Sr<sub>2</sub>Cu(BO<sub>3</sub>)<sub>2</sub> (space group P2<sub>1</sub>/c), (001)-oriented surface, terminated by half a plane of Cu over O, from the bulk band edges by DFT (r2SCAN) → ionization potential (IP) 5.04 eV
PbTe<sub>3</sub> (space group P4/nmm), (100)-oriented surface, terminated by PbTe<sub>3</sub> over PbTe<sub>3</sub> by r2SCAN+rVV10 → electron work function 4.61 eV
Cu2ZnSiSe2S2 (space group Pmn21), random alloy by hybrid DFT (HSE06) → conduction band edge near k = (0, 0, 0.4) relative to the VBM 2.49 eV
ZrTe<sub>2</sub>S<sub>6</sub> (space group C2/m) by r2SCAN+rVV10 → average volume per atom 24.5 Å³ per atom
ceria (cerium(IV) oxide), yttrium-for-cerium substitution, in the growth that favours it most by r2SCAN with HSE06 band edges (remark: further charges may be stable) → defect formation enthalpy with the Fermi energy at midgap 0.40 eV
SrFe<sub>2</sub>OS<sub>2</sub> (space group Pmmn), (031)-oriented surface, terminated by half a plane of O over 2 S by DFT (r2SCAN) → γ<sub>surf</sub> 0.65 J/m^2
Pa<sub>3</sub>Rh<sub>3</sub>Sb<sub>4</sub> (space group I-43d), self-trapped hole polaron by DFT (r2SCAN) (remark: no self-trapped carrier was found) → self-trapping energy 0.00 eV
barium metaniobate (space group Pbam), self-trapped hole polaron by DFT (r2SCAN) → self-trapping energy 0.45 eV, energy level above the valence band maximum 1.60 eV, structural distortion energy ΔE<sub>dist</sub> 1.15 eV, activation energy for hopping 0.14 eV